{"formula": "MnCoZn2", "sg": "Pmmm", "xc": "PBEsol+DMFT", "largest long-lived d-shell local moment in the paramagnetic state [Bohr magnetons]": 3.097, "maximum equal-time d-shell moment [Bohr magnetons]": 3.314}
{"formula": "MoSSe", "case": "2D sheet", "xc": "r2SCAN meta-GGA", "VBM depth below vacuum [eV]": 5.83}
{"formula": "D019 WIr3", "case": "Cu incorporated on the W sublattice, 1 out of 6", "xc": "r²SCAN+D3(BJ)", "electronic DOS in a window of about ±0.4 eV centered on the Fermi energy [states/eV per atom]": 0.530}
{"formula": "V3Cr(010)", "sg": "Immm", "case": "6.2 Å thick film", "xc": "vdW-DF-cx", "remark": "doubtful: it includes the strain energy of another functional's geometry", "surface energy σ [J m⁻²]": 3.25}
{"formula": "PdNi3", "sg": "C2/m", "xc": "r2SCAN meta-GGA", "remark": "without LO-TO splitting", "ω_max(Γ) [cm-1]": 276}
{"formula": "In2Ga6P7As", "sg": "R3m", "case": "B incorporated on the Ga sublattice (site 6 of 6), 1 out of 18", "xc": "B1WC", "calculated largest eigenvalue gap in the neighborhood of the Fermi level [eV]": 1.426, "calculated energy separation between the highest filled and lowest empty states [eV]": 1.426}
{"formula": "CeNi2Si2", "sg": "I4/mmm", "xc": "r2SCAN meta-GGA", "electronic DOS in a window of about ±0.4 eV centered on the Fermi energy [states/eV per atom]": 1.368}
{"formula": "TiBr2", "sg": "C2/m", "case": "2D sheet, 3L", "xc": "r²SCAN+D3(BJ)", "energy of cleavage [J m⁻²]": 0.31}
{"formula": "EuCd11", "sg": "I41/amd", "case": "neutral He interstitial defect, 24-atom supercell", "xc": "DFT (PBEsol)", "spin polarisation in the vicinity of the Fermi level [%]": 56.34, "total magnetic moment per cell [Bohr magnetons]": 14.06, "largest single-site spin moment (m_max) [Bohr magnetons]": 6.913}
{"formula": "Sn4Ge4SeSTe6", "sg": "Cm", "xc": "rev-vdW-DF2", "remark": "doubtful: the gap is so narrow that the bands may be inverted", "effective mass of electrons [m₀]": 0.18}
{"formula": "Pb4S2SeTe", "sg": "P-1", "case": "I substituting for Te, 1 in 4", "xc": "r2SCAN meta-GGA", "lattice constant a [Å]": 4.346, "unit-cell edge length b [Å]": 7.614, "c-axis lattice parameter [Å]": 15.18, "average distance from the impurity site to the 6 nearest atoms [Å]": 3.374, "relative change in volume per atom [%]": 0.917}
{"formula": "HfZrCoAs(100)", "sg": "P21/m", "case": "9.9 Å thick film", "xc": "HSE06 hybrid DFT", "electronic DOS in a window of about ±0.2 eV centered on the Fermi energy [states/eV per atom]": 0.503}
{"formula": "NbPdGe", "sg": "P-62m", "case": "neutral Nb-site vacancy, supercell size: 27 atoms, reference: pure elements", "xc": "r2SCAN meta-GGA", "formation energy [eV]": 1.01}
{"formula": "ordered Sn0.5Ge0.5Te(010)", "sg": "Cm", "case": "10.7 Å thick film", "xc": "r2SCAN meta-GGA", "VBM depth below vacuum [eV]": 4.81}
{"formula": "Rb2ScAgF6", "sg": "R-3", "xc": "r2SCAN meta-GGA", "remark": "doubtful: the cell is unstable against strain in DFT", "elastic stiffness constant C11 [GPa]": 42.02, "elastic stiffness constant C12 [GPa]": 77.54, "elastic stiffness constant C13 [GPa]": 41.91, "elastic stiffness constant C33 [GPa]": 56.65, "elastic stiffness constant C44 [GPa]": 4.50}
{"formula": "RhAsS", "sg": "P213", "xc": "r2SCAN meta-GGA", "formation energy [eV atom⁻¹]": -0.75}
{"formula": "SrLaAuSTe2(010)", "sg": "Cmcm", "case": "14.4 Å thick film", "xc": "HSE06 hybrid DFT", "surface energy σ [J m⁻²]": 0.53}
{"formula": "Ti2Pt3Ni3", "sg": "Pmmm", "case": "Hf substituting for Ti, 1 in 8", "xc": "PET-OMat-S (machine-learned potential)", "substitution energy [eV]": -0.43}
{"formula": "Pd7In", "sg": "Fm-3m", "case": "Hg incorporated on the In sublattice, 1 out of 4", "xc": "HSE06 hybrid DFT", "electronic DOS in a window of about ±0.4 eV centered on the Fermi energy [states/eV per atom]": 0.940}
{"formula": "ordered Mg0.75Cd0.25Te", "sg": "P-4m2", "case": "Bi incorporated on the Te sublattice (next to 2 Cd and 2 Mg), 1 out of 16", "xc": "HSEsol", "calculated energy separation between the highest filled and lowest empty states [eV]": 0.000}
{"formula": "HfZr3O", "sg": "Pm-3m", "xc": "DFT (PBEsol)", "calculated E_gap [eV]": 0.00}
{"formula": "HfZr5N6", "sg": "P-6m2", "case": "Sc incorporated on the Zr sublattice (site 1 of 3), 1 out of 20", "xc": "r2SCAN meta-GGA", "remark": "doubtful", "substitution energy [eV]": -0.17}
{"formula": "Cs4Au2AsSb", "sg": "Amm2", "xc": "r2SCAN meta-GGA", "lattice constant a [Å]": 7.038, "unit-cell edge length b [Å]": 11.44, "c-axis lattice parameter [Å]": 7.905}
{"formula": "Cu6TaVTe8", "sg": "P-4m2", "xc": "HSE06 hybrid DFT", "calculated largest eigenvalue gap in the neighborhood of the Fermi level [eV]": 1.430, "calculated energy separation between the highest filled and lowest empty states [eV]": 1.430}
{"formula": "Cs2PoI6", "sg": "Fm-3m", "case": "(111) surface, 20.3 Å film", "xc": "r²SCAN+rVV10", "electron affinity (EA) [eV]": 4.19}
{"formula": "NaCuP6O16", "sg": "C2/m", "xc": "DFT (PBEsol)", "effective mass of electrons [m₀]": 0.69}
{"formula": "Cu6As2PS7", "sg": "Cc", "case": "middle pair", "xc": "WC", "remark": "doubtful: it includes the strain energy of another functional's geometry", "pair binding energy (negative = bound) [eV]": 0.030}
{"formula": "Cs2ReFBr5", "sg": "I4mm", "xc": "DFT (PBEsol)", "remark": "not the ground state", "cell volume per atom [Å^3/atom]": 32.8}
{"formula": "Cs2CuMnCl6(100)", "sg": "I4/mmm", "case": "14.4 Å thick film", "xc": "HSE06 hybrid DFT", "calculated E_gap [eV]": 0.00}
{"formula": "HfV3", "sg": "Fm-3m", "xc": "r2SCAN meta-GGA", "remark": "doubtful: the cell and its end members may not have kept one structure", "mixing energy relative to V and Hf in the Im-3m structure [meV per atom]": 135.8}
{"formula": "SiS", "sg": "C2/m", "xc": "HSE06 hybrid DFT", "calculated E_gap [eV]": 0.84}
{"formula": "BaSrGa6AlIn", "sg": "Imm2", "xc": "r2SCAN meta-GGA", "cell volume per atom [Å^3/atom]": 22.9}